- 2H graphite (C): r²SCAN (remark: doubtful: it includes the strain energy of another functional's geometry) ΔE relative to R-3m (form 1) -2.26 meV per atom